crystal & system & method & remark & adsorption energy E_ads (negative = bound) [eV] \\
\hline
adsorbed SiH(CH3)3 on Mo(110) with preadsorbed N(CH3)2 at 4.5 per nm² & periodic surface cell of 1.12 square nanometres & rev-vdW-DF2 & this method missed its lab check on clean surfaces & -0.34 \\